Computed values

Hf3SiO8 (Immm), Imm2 order | DFT (r2SCAN) | lattice constant a 6.175 Å | lattice constant b 6.627 Å | lattice constant c 6.563 Å | density 8.552 g/cm³ | mean distance to the nearest neighbour 1.908 Å
InSbO2S2 (Cmmm) | DFT-PBE | lattice constant a 6.761 Å | lattice constant b 9.140 Å | lattice constant c 3.510 Å | density 5.095 g/cm³ | mean distance to the nearest neighbour 2.221 Å
BaIn4Si3 (P4/mmm) | DFT-PBE | lattice constant a 4.766 Å | lattice constant c 9.295 Å | density 5.356 g/cm³ | mean distance to the nearest neighbour 2.872 Å
B20 CoSi (P2_13) | DFT-PBEsol | lattice constant a 4.399 Å | density 6.791 g/cm³ | mean distance to the nearest neighbour 2.305 Å [expt.: a = 4.443 Å (FeSi type (B20)), density 6.6 g/cm³ (cubic)]
ordered Hf0.5Ti0.5SiC2 (P3m1), -3% biaxial strain in the (0001) plane | DFT-PBE | lattice constant a 3.159 Å | lattice constant c 11.14 Å | density 5.702 g/cm³ | mean distance to the nearest neighbour 1.944 Å | shortest distance from Si to its first shell of neighbours 1.905 Å | longest distance from Si to its first shell of neighbours 1.918 Å
GeSi3C4 (Cm) | DFT (r2SCAN) | lattice constant a 9.236 Å | lattice constant b 2.726 Å | lattice constant c 6.933 Å | density 3.912 g/cm³ | mean distance to the nearest neighbour 1.762 Å | β of the conventional cell 94.80 °
MgZnHfSnO6 (R3), -1.2% uniaxial strain along [0001] | DFT (r2SCAN) | lattice constant a 5.264 Å | lattice constant c 14.06 Å | density 7.131 g/cm³ | mean distance to the nearest neighbour 2.014 Å | shortest distance from Mg to its first shell of neighbours 2.024 Å | longest distance from Mg to its first shell of neighbours 2.178 Å
Mn4CdO8 (R-3m) | PBE+U | lattice constant a 5.995 Å | lattice constant c 16.62 Å